Computed values

SCAN predicts that Sn$_2$InFe$_3$ (space group P6/mmm) (remark: not the ground state) has a density of states within about 0.2 eV of the Fermi level of 0.412 states/eV per atom, a spin polarisation near the Fermi level of -34.19 % and a largest spin moment on one atom of 2.328 μB.

GGA-PBEsol gives NiV$_7$ (space group I4/mmm) a density of states within about 0.2 eV of the Fermi level of 0.966 states/eV per atom.

mBEEF predicts that NiCo$_3$Zr$_2$ (space group R$\bar{3}$m) has a density of states within about 0.2 eV of the Fermi level of 1.222 states/eV per atom.

LDA gives PdCo$_2$GeSi$_2$ (space group P4/mmm) a density of states within about 0.2 eV of the Fermi level of 0.750 states/eV per atom, a spin polarisation near the Fermi level of -32.57 % and a largest spin moment on one atom of 0.338 μB.

LDA predicts that Ru$_2$NpGe$_2$ (space group I4/mmm) has a density of states within about 0.2 eV of the Fermi level of 2.425 states/eV per atom, a spin polarisation near the Fermi level of 79.24 % and a largest spin moment on one atom of 3.459 μB.

r²SCAN predicts that PdPtAuZn (space group I4/mmm) has a density of states within about 0.2 eV of the Fermi level of 0.312 states/eV per atom, a shear modulus (Hill average) of 45.05 GPa, a Young's modulus (Hill average) of 124.8 GPa, an elastic constant C11 of 238.8 GPa, an elastic constant C12 of 126.6 GPa and an elastic constant C13 of 172.3 GPa.

OFR2 predicts that CdPd$_6$Pt (space group P4/mmm) has a density of states within about 0.2 eV of the Fermi level of 1.595 states/eV per atom.

r2SCAN+rVV10 predicts that CoCuAg (space group I4mm) (at 8 GPa) has a density of states within about 0.2 eV of the Fermi level of 0.690 states/eV per atom, a mean Fermi velocity of 4.051 10⁵ m/s, a spin polarisation near the Fermi level of -61.28 % and a largest spin moment on one atom of 1.918 μB.

TM gives tantalum(III) nitride (space group P$\bar{6}$2m) (ε_[1$\bar{1}$00] = +1%, uniaxial) (remark: doubtful: the average over energy may be far from the value at the Fermi level itself, and can even change the other way) a density of states within about 0.2 eV of the Fermi level of 0.096 states/eV per atom.

OFR2 gives AlScSi$_2$ (space group P$\bar{3}$m1) (in the YAlSi$_2$ lattice) a density of states within about 0.2 eV of the Fermi level of 0.318 states/eV per atom.

r²SCAN gives ordered GaAs$_{0.4}$Sb$_{0.6}$ (space group R3m) a density of states within about 0.2 eV of the Fermi level of 0.023 states/eV per atom.

HSE06 predicts that elemental tantalum (space group Cccm) has a density of states within about 0.2 eV of the Fermi level of 0.635 states/eV per atom.

GGA-PBEsol predicts that TiAg2Al5 (space group I4/mmm) has a density of states within about 0.2 eV of the Fermi level of 0.253 states/eV per atom, a shear modulus (Hill average) of 61.71 GPa, a Young's modulus (Hill average) of 155.7 GPa, an elastic constant C11 of 188.1 GPa, an elastic constant C12 of 75.04 GPa and an elastic constant C13 of 79.81 GPa.

vdW-DF3-opt1 predicts that CoNiCu4Al4 (space group Cm) (at 1.5 GPa) has a density of states within about 0.2 eV of the Fermi level of 0.526 states/eV per atom.

MS-B86bl gives Ag$_2$Pd$_5$Se (space group I4mm) (in the Pd$_5$Ag$_2$Te lattice) a density of states within about 0.2 eV of the Fermi level of 0.504 states/eV per atom.

GGA-PBEsol gives MoTi$_5$ (space group P$\bar{3}$m1) a density of states within about 0.2 eV of the Fermi level of 1.816 states/eV per atom.

GGA-PBEsol predicts that CuTlTe2 (space group I-42d) has a density of states within about 0.2 eV of the Fermi level of 0.131 states/eV per atom.

rev-vdW-DF2 predicts that ReMo$_2$S$_4$Se$_2$ (space group Cm) (-0.75% (001) biaxial strain) (remark: doubtful: the average over energy may be far from the value at the Fermi level itself, and can even change the other way) has a density of states within about 0.2 eV of the Fermi level of 0.548 states/eV per atom.

r²SCAN gives Cr$_3$B$_4$ (space group Immm) (ε_[001] = -2.4%, uniaxial) a density of states within about 0.2 eV of the Fermi level of 0.633 states/eV per atom, an energy relative to the unstrained cell of 8.768 meV/atom and a uniaxial stress, positive in tension of -14.68 GPa.

BEEF-vdW predicts that ordered Hf$_{0.5}$Zr$_{0.5}$NiSi$_2$ (space group P4mm) (6 GPa) has a density of states within about 0.2 eV of the Fermi level of 0.590 states/eV per atom.

GGA-PBEsol predicts that yttrium monocarbide (space group Cmcm) has a density of states within about 0.2 eV of the Fermi level of 0.463 states/eV per atom and a mean Fermi velocity of 4.639 10⁵ m/s.

HSE06 gives Pd7Cd (space group Fm-3m) (+2.4% biaxial strain in the (110) plane, other dimensions held) a density of states within about 0.2 eV of the Fermi level of 1.139 states/eV per atom, an energy relative to the unstrained cell of 17.56 meV/atom and a mean in-plane stress, positive in tension of 7.046 GPa.

HSE06 predicts that CuPb5 (space group P4/mmm) has a density of states within about 0.2 eV of the Fermi level of 0.427 states/eV per atom.

HSE06 predicts that AlLiCu$_4$ (space group C2/m) has a density of states within about 0.2 eV of the Fermi level of 0.242 states/eV per atom.